Compound & Symmetry & System & Method & Remark & Result \\
\hline
trisilicon tetranitride (Si$_3$N$_4$) & - & recoil event initiated on the silicon sublattice, β-Si$_3$N$_4$ structure, PKA coordinated by 4 N, 182-atom supercell, 0 K, recoil away from a bonded neighbor ~3° off that bond axis, 68° from the direction to a bonded atom, 87° from the c axis, impact parameter 1.4 Å with the N atom 4.8 Å ahead & RPBE molecular dynamics & not checked against measurements & threshold displacement energy for any permanent damage 34.2 eV \\
aluminum(III) oxide (Al$_2$O$_3$) & - & recoil event initiated on the oxygen sublattice, structure: corundum, PKA coordination: 4 Al, cell: 190 atoms, temperature: 0 K, recoil angle to [10-10]: ~3°, angle from head-on to a bonded neighbor: 39°, impact parameter: 0.2 Å (O atom 2.9 Å ahead) & r2SCAN molecular dynamics & this method missed its lab check in oxides & threshold displacement energy for any permanent damage 53.8 eV; threshold displacement energy for Frenkel pair formation (not necessarily involving the struck atom) 53.8 eV \\
SiC & P63mc & recoiling Si atom, 4H polytype, on one of the polytype's inequivalent sites, bonded to 4 C, 192-atom cell at 0 K, kicked about 3° off [10-10], 17° from pointing at a bonded neighbour, on a line that passes 0.5 Å from the C atom 1.8 Å ahead & r2SCAN molecular dynamics & not checked against measurements & threshold displacement energy for any permanent damage 23.7 eV; threshold displacement energy for Frenkel pair formation (not necessarily involving the struck atom) 26.0 eV \\